Simulation summary

Crystal & Space group & Case & Theory & Result \\
\hline
MnCo & Cmcm, orthorhombic & - & vdW-DF2 & DOS within ~0.4 eV of E_F 1.261 states/eV per atom \\
LuHfMnNi2 & Pmmn & 2 + 2 superlattice & PET-OMat-S (machine-learned potential) & Voigt–Reuss–Hill shear modulus 35.17 GPa; VRH-averaged elastic modulus E 94.61 GPa; Hill-averaged Poisson ratio 0.345; longitudinal sound velocity v_l (polycrystalline) 3.728 km/s; S-wave velocity of the polycrystalline material 1.814 km/s; Θ_D (elastic) 239.1 K \\